First-principles data

We ran HSE06 on r2SCAN geometries on 1/6[11-2](111) slip in InP [F-43m, #216] (in the glide set, under 2% tensile biaxial strain in the plane) (remark: not checked against measurements) and found that its unstable stacking fault energy (relaxed only along the normal) is 1022 mJ/m² and its fault energy after the whole slip (relaxed only along the normal) is 21.9 mJ/m².
We ran r2SCAN meta-GGA on slip by 1/2[1-10] on (111) in BAs [F-43m] (in the shuffle set, with 2×10²⁰ free holes per cm³) (remark: not checked against measurements) and found that its unstable stacking fault energy (also relaxed sideways) is 2948 mJ/m² and its fraction of the slip at the energy's maximum (also relaxed sideways) is 0.5.
We ran PBEsol on r2SCAN geometries on [001](110) slip in AlRu [Pm-3m, #221] (under 2% tensile biaxial strain in the plane) (remark: not checked against measurements) and found that its unstable stacking fault energy (relaxed only along the normal) is 1276 mJ/m².
When [100](011) slip in MoSi2 [I4/mmm, #139] (between atomic planes 0.95 Å apart, under 3% compressive strain along the plane's normal, counting the work against that constant stress) is calculated with RPBE on r2SCAN geometries (remark: not checked against measurements), the unstable stacking fault energy (relaxed only along the normal) is 2310 mJ/m².
When 1/3[-12-10](10-11) slip in Re [P6_3/mmc, #194] is calculated with r2SCAN meta-GGA (remark: not checked against measurements), the unstable stacking fault energy (also relaxed sideways) is 1205 mJ/m² and the fraction of the slip at the energy's maximum (also relaxed sideways) is 0.5.
When 1/6[11-2](111) slip in SiC [F-43m, #216] (in the glide set, under 3% compressive strain along the plane's normal, counting the work against that constant stress) is calculated with PBEsol on r2SCAN geometries (remark: not checked against measurements), the unstable stacking fault energy (relaxed only along the normal) is 3163 mJ/m² and the fault energy after the whole slip (relaxed only along the normal) is 23.1 mJ/m².
We ran RPBE on r2SCAN geometries on 1/2[1-11](110) slip in PdCu [Pm-3m, #221] (remark: not checked against measurements) and found that its unstable stacking fault energy (also relaxed sideways) is 379 mJ/m².
We ran LDA on r2SCAN geometries on 1/2[1-10](111) slip in AlTi [P4/mmm, #123] (under 3% compressive strain along the plane's normal, counting the work against that constant stress) (remark: not checked against measurements) and found that its unstable stacking fault energy (relaxed only along the normal) is 1163 mJ/m².
When slip by 1/3[1-100] on (0001) in ZnO [P63mc] (in the glide set, under 3% tensile strain along the plane's normal, counting the work against that constant stress) is calculated with LDA on r2SCAN geometries (remark: not checked against measurements), the unstable stacking fault energy (relaxed only along the normal) is 909 mJ/m² and the fault energy after the whole slip (relaxed only along the normal) is 43.4 mJ/m².
When [100](001) slip in CoSi2 [Fm-3m, #225] (between atomic planes 1.29 Å apart, under 3% compressive strain along the plane's normal, counting the work against that constant stress) is calculated with RPBE on r2SCAN geometries (remark: not checked against measurements), the unstable stacking fault energy (relaxed only along the normal) is 2056 mJ/m².
When [001](100) slip in RuSi [Pm-3m, #221] is calculated with RPBE on r2SCAN geometries (remark: not checked against measurements), the unstable stacking fault energy (relaxed only along the normal) is 1155 mJ/m².
When slip by 1/3[2-1-10] on (01-10) in V2AlC [P63/mmc] (between atomic planes 0.83 Å apart) is calculated with PBEsol on r2SCAN geometries (remark: not checked against measurements), the unstable stacking fault energy (also relaxed sideways) is 2845 mJ/m².
We ran HSE06 on r2SCAN geometries on slip by 1/3[-12-10] on (10-10) in GaAs [P63mc] (between atomic planes 2.31 Å apart) (remark: not checked against measurements) and found that its unstable stacking fault energy (also relaxed sideways) is 1050 mJ/m².
When 1/2[1-10](111) slip in GaSb [F-43m, #216] (in the shuffle set, under 2% tensile biaxial strain in the plane) is calculated with HSE06 on r2SCAN geometries (remark: not checked against measurements; the cell has little or no gap), the unstable stacking fault energy (also relaxed sideways) is 1044 mJ/m².
When 1/2[1-10](111) slip in GaP [F-43m, #216] (in the shuffle set, with 2×10²⁰ free holes per cm³) is calculated with LDA on r2SCAN geometries (remark: not checked against measurements), the unstable stacking fault energy (also relaxed sideways) is 1309 mJ/m².
When 1/6[11-2](111) slip in ZnSe [F-43m, #216] (in the glide set, with 10×10²⁰ free electrons per cm³) is calculated with HSE06 on r2SCAN geometries (remark: not checked against measurements), the unstable stacking fault energy (relaxed only along the normal) is 698 mJ/m² and the fault energy after the whole slip (relaxed only along the normal) is 24.8 mJ/m².
When 1/3[-12-10](10-10) slip in Ge [P6_3/mmc, #194] (between atomic planes 1.15 Å apart, between its closer planes) is calculated with r2SCAN meta-GGA (remark: not checked against measurements), the unstable stacking fault energy (also relaxed sideways) is 1755 mJ/m² and the fraction of the slip at the energy's maximum (also relaxed sideways) is 0.5.
We ran RPBE on r2SCAN geometries on [010](101) slip in PdSi [Pnma, #62] (between atomic planes 1.55 Å apart, axes b < a < c) (remark: not checked against measurements) and found that its unstable stacking fault energy (also relaxed sideways) is 815 mJ/m².
We ran HSE06 on r2SCAN geometries on slip by 1/3[2-1-10] on (0001) in ZnS [P63mc] (in the shuffle set) (remark: not checked against measurements) and found that its unstable stacking fault energy (relaxed only along the normal) is 954 mJ/m².
We ran PBEsol on r2SCAN geometries on 1/3[-1-123](11-22) slip in Os [P6_3/mmc, #194] (remark: not checked against measurements) and found that its unstable stacking fault energy (relaxed only along the normal) is 3365 mJ/m².
We ran PBEsol on r2SCAN geometries on 1/6[11-2](111) slip in Ru [Fm-3m, #225] (under 2% tensile biaxial strain in the plane) (remark: not checked against measurements) and found that its unstable stacking fault energy (relaxed only along the normal) is 533 mJ/m² and its fault energy after the whole slip (relaxed only along the normal) is -721 mJ/m².
We ran r2SCAN meta-GGA on slip by 1/2[1-10] on (111) in ZnTe [F-43m] (in the shuffle set, under 3% compressive strain along the plane's normal, counting the work against that constant stress) (remark: not checked against measurements) and found that its unstable stacking fault energy (also relaxed sideways) is 661 mJ/m² and its fraction of the slip at the energy's maximum (also relaxed sideways) is 0.5.
We ran r2SCAN meta-GGA on 1/3[-12-10](10-10) slip in InN [P6_3mc, #186] (between atomic planes 1.02 Å apart, between its closer planes) (remark: not checked against measurements) and found that its unstable stacking fault energy (relaxed only along the normal) is 2338 mJ/m², its fraction of the slip at the energy's maximum (relaxed only along the normal) is 0.5 and its greatest restoring stress (relaxed only along the normal) is 30.22 GPa.
When 1/3[-12-10](10-10) slip in BeO [P6_3mc, #186] (between atomic planes 1.54 Å apart, under 2% tensile biaxial strain in the plane) is calculated with HSE06 on r2SCAN geometries (remark: not checked against measurements), the unstable stacking fault energy (also relaxed sideways) is 2384 mJ/m².
When 1/2[1-11](110) slip in V [Im-3m, #229] (under 2% compressive biaxial strain in the plane) is calculated with RPBE on r2SCAN geometries (remark: not checked against measurements), the unstable stacking fault energy (relaxed only along the normal) is 651 mJ/m².
We ran RPBE on r2SCAN geometries on 1/3[1-100](0001) slip in Hf [P6_3/mmc, #194] (under 2% compressive biaxial strain in the plane) (remark: not checked against measurements) and found that its unstable stacking fault energy (relaxed only along the normal) is 408 mJ/m² and its fault energy after the whole slip (relaxed only along the normal) is 277 mJ/m².
We ran RPBE on r2SCAN geometries on 1/2[1-10](111) slip in Al2Pt [Fm-3m, #225] (between atomic planes 0.85 Å apart, between its closer planes) (remark: not checked against measurements) and found that its unstable stacking fault energy (relaxed only along the normal) is 1948 mJ/m².
When 1/2[1-11](110) slip in GaRu [Pm-3m, #221] is calculated with LDA on r2SCAN geometries (remark: not checked against measurements), the unstable stacking fault energy (also relaxed sideways) is 708 mJ/m².
We ran r2SCAN meta-GGA on 1/2[110](001) slip in BeTe [F-43m, #216] (between atomic planes 1.42 Å apart) (remark: not checked against measurements) and found that its unstable stacking fault energy (relaxed only along the normal) is 2316 mJ/m², its fraction of the slip at the energy's maximum (relaxed only along the normal) is 0.5 and its greatest restoring stress (relaxed only along the normal) is 19.32 GPa.
When [100](001) slip in TiO2 [P4_2/mnm, #136] (between atomic planes 1.48 Å apart) is calculated with LDA on r2SCAN geometries (remark: not checked against measurements; the crystal is soft or unstable, so it depends on the cell's height; the crystal came apart on this path, so it's no barrier to slip), the unstable stacking fault energy (relaxed only along the normal) is 3736 mJ/m².
When 1/2[1-10](111) slip in TiPt3 [Pm-3m, #221] (between atomic planes 2.26 Å apart) is calculated with RPBE on r2SCAN geometries (remark: not checked against measurements), the unstable stacking fault energy (also relaxed sideways) is 617 mJ/m².
We ran HSE06 on r2SCAN geometries on slip by 1/6[11-2] on (111) in InAs [F-43m] (in the glide set, beside an intrinsic fault, as in twinning) (remark: not checked against measurements; the cell has little or no gap) and found that its unstable stacking fault energy (relaxed only along the normal, relative to the perfect crystal) is 1067 mJ/m² and its fault energy after the whole slip (relaxed only along the normal, relative to the perfect crystal) is 29.7 mJ/m².